First-principles data

Co2Cu5 [C2/m] by PBEsol => calculated band gap 0.00 eV
RhPt<sub>3</sub> [I4/mmm], gold atom occupying a rhodium lattice site (AuRh), site fraction 1/8 by r²SCAN => substitution energy 0.46 eV
CuAl2O4 [I41/amd], Fe substituting for Al, 1 in 8 by PBEsol (remark: doubtful) => substitution energy 3.60 eV
Sc<sub>5</sub>AuCu<sub>4</sub> [P4/mmm], (1 0 1) slab, 12.7 Å thin film by PBEsol => density of states within about 0.2 eV of the Fermi level 0.814 states/eV per atom
NbNi4 [Imma], (001) surface, 12.2 Å film by BEEF-vdW (remark: doubtful: it includes the strain energy of another functional's geometry) => surface energy 2.14 J/m²
Ba<sub>2</sub>Sr<sub>2</sub>P<sub>2</sub>O [I4/mmm], (1 0 0) slab, 12.1 Å thin film by r²SCAN => surface energy 0.85 J/m²
Y<sub>3</sub>Au<sub>3</sub>Ag<sub>3</sub>InGa<sub>2</sub> [Imm2] by PBEsol => density of states within about 0.4 eV of the Fermi level 0.363 states/eV per atom, highest zone-centre vibration of the computed cell 189.3 cm⁻¹
Ba<sub>3</sub>Rh<sub>4</sub>Sn<sub>4</sub> [I-42m], aluminum atom occupying a tin lattice site (AlSn), site fraction 1/12 by PBEsol => substitution energy 0.40 eV
TaNb<sub>2</sub>Ge<sub>6</sub> [C222] by r2SCAN+SOC => density of states within about 0.4 eV of the Fermi level 0.318 states/eV per atom
(10-10)-oriented BiInCs$_2$I$_6$ surface [#148], d$_{slab}$ = 10.2 Å by r2SCAN+D3(BJ) => ionization potential 5.21 eV
Ca<sub>5</sub>Ge<sub>3</sub>H [I4/mcm], neutral hydrogen interstitial (H<sub>i</sub>), 36-atom supercell by SOGGA11 => density of states within about 0.4 eV of the Fermi level 0.451 states/eV per atom
ZrFe2Sn [Fm-3m] by PBEsol+SOC => calculated band gap 0.00 eV
Ca<sub>2</sub>CuFeO<sub>3</sub>Se [P4/nmm], (1 0 0) slab, 9.5 Å thin film by HSE06 (remark: doubtful: it includes the strain energy of another functional's geometry) => surface energy 0.84 J/m²
FeRhPd [P4/nmm], (110) surface, 7.6 Å film by HSE12 (remark: doubtful) => work function 4.57 eV
ZrAuIn [P-62m], (10-10) surface, 18.7 Å film by r²SCAN => surface energy 1.54 J/m²
Y<sub>15</sub>AuO<sub>24</sub> [R-3] by PBEsol => largest spin moment on one atom 0.828 μB
KBiS<sub>2</sub> [P-3m1] by HSE06 => lattice constant a 4.088 Å, lattice constant c 7.613 Å, density 4.705 g/cm³, mean distance to the nearest neighbour 2.942 Å, shortest distance between two atoms 2.842 Å
ZrMo2N3 [P63/mcm], neutral Mo-on-Zr antisite, 36-atom cell, from the pure elements by HSE06 (remark: doubtful: it includes the strain energy of another functional's geometry) => defect formation energy 1.73 eV
LiRuO<sub>3</sub> [C2/m], neutral vacant oxygen site (VO) (site 1 of 2), 30-atom supercell by PBEsol+DMFT => largest lasting moment of a d shell in the paramagnet 0.658 μB, largest instantaneous moment of a d shell 1.812 μB
Ti<sub>2</sub>Nb<sub>3</sub>N<sub>5</sub> [C2/m], (1 0 0) slab, 10.2 Å thin film by HSE06 => density of states within about 0.2 eV of the Fermi level 0.318 states/eV per atom
Zr<sub>2</sub>Ti<sub>4</sub>CrN<sub>7</sub> [I4/mmm], vanadium atom occupying a titanium lattice site (site 2 of 2), 12.5% V substitution by r²SCAN (remark: not the ground state) => density of states within about 0.4 eV of the Fermi level 0.379 states/eV per atom, spin polarisation near the Fermi level 0.35 %, net spin moment of the cell 6.715 μB, largest spin moment on one atom 2.558 μB
Fe<sub>3</sub>Ge [Pm-3m], (3 1 1) slab, 5.4 Å thin film by PBEsol => surface energy 2.33 J/m²
w-AlN, platinum atom occupying an aluminum lattice site (PtAl), site fraction 1/36 by PBEsol => net spin moment of the cell 3 μB, largest spin moment on one atom 1.058 μB
CsIF [I4/mmm], (001) surface, 10.5 Å film by r²SCAN => mean distance to the nearest neighbour 2.692 Å, distance between the film's outermost nuclei 7.763 Å, shortest distance between two atoms 2.567 Å
LaCoNi [P-6m2], neutral N interstitial, 24-atom cell by PBEsol => spin polarisation near the Fermi level -4.56 %, net spin moment of the cell 2.149 μB, largest spin moment on one atom 0.961 μB
SnGe<sub>2</sub>Te<sub>3</sub> [P3m1], two-dimensional (2D) nanosheet, 2-layer-thick film by rVV10 => cleavage energy 1.04 J/m²
Ge<sub>2</sub>Bi<sub>2</sub>Te<sub>5</sub> [P1], bromine atom occupying a tellurium lattice site (BrTe) (site 10 of 10), site fraction 1/20 by LDA (remark: doubtful: it includes the strain energy of another functional's geometry) => substitution energy -0.76 eV
LaCoC [P21/c], (001) surface, 11.1 Å film by r²SCAN => density of states within about 0.2 eV of the Fermi level 0.647 states/eV per atom
Mg<sub>3</sub>TiNi<sub>4</sub> [P4/mmm], silver atom occupying a nickel lattice site (AgNi) (9-fold site), site fraction 1/16 by r2SCAN+rVV10 => substitution energy 0.88 eV
ScInSe2 [R3m], (11-20) surface, 7.6 Å film by HSE06 => calculated band gap 1.28 eV
beta-MgMoO<sub>4</sub>, hafnium atom occupying a molybdenum lattice site (HfMo) (site 1 of 2), site fraction 1/4 by PBEsol (remark: doubtful) => substitution energy 1.37 eV
ordered Hg<sub>0.25</sub>Zn<sub>0.75</sub>S [Amm2] by vdW-DF3-opt1 => energy of formation -0.70 eV per atom